{"formula": "Nb12In3Sb", "sg": "Pmmm", "xc": "DFT-r2SCAN", "zz component of the Sb electric-field-gradient tensor in its principal axis system [×10²¹ V/m²]": 0.53, "quadrupole asymmetry parameter for antimony": 0.54, "magnitude of e²qQ/h at the Sb site [MHz]": 6.98, "highest nuclear quadrupole resonance frequency of antimony [MHz]": 1.99}
{"formula": "C10H16O2", "sg": "Cc", "xc": "r2SCAN+rVV10", "calculated band gap [eV]": 3.98}
{"formula": "C14H9BrO3S", "sg": "P21", "xc": "r2SCAN+rVV10", "magnitude of e²qQ/h at the Br site [MHz]": 567, "highest nuclear quadrupole resonance frequency of bromine [MHz]": 284}
{"formula": "ScTaFeCo", "sg": "P4mm", "xc": "DFT-r2SCAN", "d ln μ/d ln V of the magnetic moment μ": 2.05, "hydrostatic bulk modulus [GPa]": 141}
{"formula": "InMoF6", "sg": "R-3", "xc": "DFT-HSE06", "maximum absolute local magnetic moment on Mo (atomic-sphere integration) [μB]": 1.77}
{"formula": "Sc2IrSi2", "sg": "C2/m", "xc": "DFT-r2SCAN", "abs. cross section per particle volume (small sphere in water, 400–700 nm) [μm²/μm³]": 13, "abs. cross section per particle volume (small sphere in water, 700–1350 nm) [μm²/μm³]": 5.8}
{"formula": "Ca2Ni4Ge3Sb", "sg": "P-4m2", "xc": "DFT-r2SCAN", "formation enthalpy [eV/atom]": -0.50}
{"formula": "Rb2UCl6", "sg": "C2/m", "xc": "r2SCAN+U", "formation enthalpy [eV/atom]": -2.23}